orthorhombic Pt₃Pd₅W (Imm2, no. 44) by LDA (remark: doubtful: it includes the strain energy of another functional's geometry) -> E_form -0.18 eV atom⁻¹
Cs2KIrF6 (Fm-3m) by HSE06 -> E_form -2.45 eV atom⁻¹
monoclinic Ga₆As₅Sb (Cm, no. 8) by PBEsol -> E_form -0.15 eV atom⁻¹
AlIn5Sb6 (P31m) by r2SCAN -> E_form -0.23 eV atom⁻¹
orthorhombic Ni₂CoW₂Si₄ (Imm2, no. 44) by LAK (remark: doubtful: it includes the strain energy of another functional's geometry) -> E_form 0.15 eV atom⁻¹
tetragonal NbSiSe (P4/nmm, no. 129), two-dimensional crystal, 1-layer slab by PET-OMAD-S (machine-learned potential) (remark: doubtful: it includes the strain energy of another functional's geometry) -> E_form -0.77 eV atom⁻¹
In3Se2 (R-3m) by r2SCAN+D4 -> E_form -0.49 eV atom⁻¹
trigonal PdF₃ (P321, no. 150) by r2SCAN -> E_form -1.40 eV atom⁻¹ [measured: Pd2F6 (R-3): formation enthalpy = -967.4 kJ/mol, or -1.253 eV/atom (298.15 K, fluorine bomb calorimetry)]
monoclinic Ir₂Ru₂La₂AsP₃ (C2, no. 5) by MACE-MPA-0 (machine-learned potential) -> E_form -0.96 eV atom⁻¹
Zn3CdS4 (Pm) by r2SCAN -> E_form -0.92 eV atom⁻¹
Al2GaB3N6 (P31m) by MACE-MPA-0 (machine-learned potential) -> E_form -0.79 eV atom⁻¹
monoclinic Ga₃AlS₄I₄ (Cm, no. 8) by rev-vdW-DF2 (remark: doubtful: it includes the strain energy of another functional's geometry) -> E_form -0.85 eV atom⁻¹
Au2HgSiSSe3 (Cm) by PET-OMat-S (machine-learned potential) (remark: doubtful: it relaxed to a cell whose proportions differ from the given one's by over 8%) -> E_form -0.19 eV atom⁻¹
hexagonal SnBr₂ (P6₃/m, no. 176) by HSE06 -> E_form -0.85 eV atom⁻¹ [measured: SnBr2 (Pnma): formation enthalpy = -61.4 kcal/mol (298 K)]
triclinic AgLiK₂Rb₂As₂ (P1̄, no. 2) by HSE06 (remark: doubtful: it includes the strain energy of another functional's geometry) -> E_form -0.47 eV atom⁻¹
tetragonal ZrMgSb (P4/nmm, no. 129) by SevenNet-0 (machine-learned potential) -> E_form -0.38 eV atom⁻¹
orthorhombic SnAu₃In (Pmmn, no. 59) by BLYP (remark: doubtful: it includes the strain energy of another functional's geometry) -> E_form 0.01 eV atom⁻¹
cubic HgLiK₂F₆ (Fm3̄m, no. 225) by PBEsol -> E_form -2.17 eV atom⁻¹
Bi2SSeTe (Pm) by rev-vdW-DF2 -> E_form -0.37 eV atom⁻¹
monoclinic Bi₃Te₂Se₂ (C2/m, no. 12) by HSE06 (remark: doubtful: it includes the strain energy of another functional's geometry) -> E_form -0.24 eV atom⁻¹
tetragonal CuNi₂Hf (I4/mmm, no. 139) by r2SCAN -> E_form -0.34 eV atom⁻¹
orthorhombic Zn₂Hg₃Te₅ (Imm2, no. 44) by PET-OMAD-S (machine-learned potential) -> E_form -0.23 eV atom⁻¹
Heusler GaNi₂Sc by BEEF-vdW (remark: doubtful: it includes the strain energy of another functional's geometry) -> E_form -0.57 eV atom⁻¹
Ba4CaF10 (I4/m) by PET-MAD-S 1.6 (machine-learned potential) -> E_form -4.20 eV atom⁻¹
rhombohedral In₄HgAs₄Se (R3m, no. 160) by SCAN+rVV10 -> E_form -0.29 eV atom⁻¹
InGa4AlSb6 (Cm) by r2SCAN -> E_form -0.22 eV atom⁻¹
Ta2Mo4RuIr (Pmmm) by PET-OMat-S (machine-learned potential) -> E_form -0.15 eV atom⁻¹
monoclinic Sc₂Y₃SiTe₅ (C2/m, no. 12) by r2SCAN+SOC (remark: doubtful: it includes the strain energy of another functional's geometry) -> E_form -1.45 eV atom⁻¹
tetragonal Al₂SrTe₄ (P4/nbm, no. 125) by PET-OMat-S (machine-learned potential) -> E_form -0.86 eV atom⁻¹
orthorhombic Ta₂Zr₂Mg₅ (Immm, no. 71) by r2SCAN+rVV10 (remark: doubtful: it includes the strain energy of another functional's geometry) -> E_form 0.13 eV atom⁻¹
tetragonal PtNiCo₁₂Rh₂ (I4/mmm, no. 139) by r2SCAN (remark: doubtful: it includes the strain energy of another functional's geometry) -> E_form -0.02 eV atom⁻¹
rhombohedral SnZnRh₄Sc₂ (R3̄m, no. 166) by r2SCAN -> E_form -0.93 eV atom⁻¹